Computed values

Within SevenNet-0 (machine-learned potential), the nickel yttrium selenide NiYSe (space group Amm2) is found to have a shear modulus (VRH average) of 31.62 GPa, an aggregate Young's modulus Y (VRH) of 87.71 GPa, a highest Gamma-point phonon wavenumber of the calculated cell of 302.3 cm⁻¹, a Poisson's ratio (Voigt–Reuss–Hill average) of 0.387, an aggregate compressional wave velocity VP of 4.980 km/s and a shear sound speed (polycrystalline) of 2.140 km/s.
Within r2SCAN, the cesium silver rhodium hydride Cs2AgRhH6 (space group P-3m1) (remark: doubtful) is found to have a CBM effective mass of 1.33 m_0.
Within PBEsol, TiCoNiZn intermetallic (space group F222) is found to have a volume per atom of 11.9 Å3/atom.
Zn3SnSe4 (space group I-42m) was studied in SCAN0, where its calculated VBM–CBM gap equals 2.00 eV.
Within PBEsol, SrBaAsI (space group R3m) is found to have a minimum optical phonon frequency ω_min at the Γ point (imaginary modes negative) of 57.27 cm⁻¹.
Within MACE-MPA-0 (machine-learned potential), ZrWTi2 intermetallic (space group Fm-3m) is found to have an elastic constant C11 of 128.8 GPa, an elastic constant C12 of 112.7 GPa and an elastic constant C44 of -1.82 GPa.
Within PBEsol, AgBS2 (space group C2/c) is found to have an enthalpy of formation of -0.27 eV atom⁻¹.
Nb2Pt (space group P4/nmm) was studied in PBEsol, where its elastic constant C33 equals 347.7 GPa, its elastic constant C44 equals 51.37 GPa, its Poisson's ratio (Voigt–Reuss–Hill average) equals 0.367, its aggregate compressional wave velocity VP equals 4.888 km/s, its shear sound speed (polycrystalline) equals 2.238 km/s and its θD from the mean sound velocity equals 293.0 K.